Calculated properties

Task: estimate the PBEsol result for the (110) surface plane of Nb1 Ru2 Ta1 (No. 123) (8.6 Å thick film).
Answer: surface energy 2.65 J/m²

Task: estimate the revPBE result for the (10-10) surface of wurtzite CdTe (P63mc) (4.0 Å film) (remark: doubtful: it includes the strain energy of another functional's geometry).
Answer: surface energy 0.10 J/m²

Task: estimate the PBEsol result for the (0001) surface plane of Ga1 In1 O3 (No. 148) (14.1 Å thick film).
Answer: surface energy 1.18 J/m²

Q: What does SevenNet-0 (machine-learned potential) give for the (001) surface plane of indium(II) telluride (No. 225) (15.7 Å thick film)?
A: The surface energy is 0.10 J/m².

Q: What does optB88-vdW give for the (100) surface plane of zirconium(IV) oxide (No. 137) (7.2 Å thick film)?
A: The surface energy is 1.39 J/m².
Experiment gives ZrO2 (tetragonal, P42/nmc) a mean surface energy of 0.9 J/m² (nanostructure, surface enthalpy, nanocrystalline samples, area from XRD crystallite size, oxide melt solution calorimetry).

Q: What does PBEsol give for the (100) surface plane of rutile vanadium(IV) oxide (No. 136) (6.9 Å thick film) (remark: doubtful)?
A: The surface energy is 0.77 J/m².

Task: estimate the PBE result for the (010) surface of CoNiB2 (Amm2) (8.6 Å film) (remark: doubtful: it includes the strain energy of another functional's geometry).
Answer: surface energy 2.81 J/m²

Q: What does PET-OMat-S (machine-learned potential) give for the (10-11) surface of NaIn2 (P6/mmm) (13.8 Å film)?
A: The surface energy is 0.28 J/m².

Q: What does PW91 give for the (100) surface of InBi (P4/nmm) (9.9 Å film) (remark: doubtful: it includes the strain energy of another functional's geometry)?
A: The surface energy is 0.37 J/m².

Q: What does PET-OMAD-S (machine-learned potential) give for the (001) surface of CdO (Fm-3m) (9.4 Å film)?
A: The surface energy is 0.64 J/m².
When CdO (Fm-3m) is measured, the mean surface energy is 0.5 J/m² (rough surface enthalpy from heat of dissolution of powder, heat of solution calorimetry).

Task: estimate the EAM (force field) result for the (11-20) surface plane of nickel monoaluminide (No. 166) (9.5 Å thick film).
Answer: surface energy 1.72 J/m²

Q: What does SCAN give for the (0001) surface plane of hcp elemental cadmium (No. 194) (15.9 Å thick film) (remark: doubtful: it includes the strain energy of another functional's geometry)?
A: The surface energy is 0.26 J/m².
In the lab, Cd (phase not stated) shows a mean surface energy of 0.67 J/m² (573 K).

Task: estimate the PBEsol result for the (010) surface plane of Hf2 Mg1 O5 (No. 63) (10.4 Å thick film) (remark: doubtful: it includes the strain energy of another functional's geometry).
Answer: surface energy 1.77 J/m²

Q: What does revPBE+D3(BJ) give for the (11-20) surface of In2GaAl2P5 (R3m) (6.0 Å film) (remark: doubtful: it includes the strain energy of another functional's geometry)?
A: The surface energy is 1.08 J/m².

Task: estimate the r²SCAN result for the (11-20) surface of Al5P2As3 (R3m) (7.9 Å film).
Answer: surface energy 0.90 J/m²

Q: What does PET-MAD-S 1.6 (machine-learned potential) give for the (100) surface plane of B1 In2 Sb3 (No. 44) (8.4 Å thick film)?
A: The surface energy is 0.43 J/m².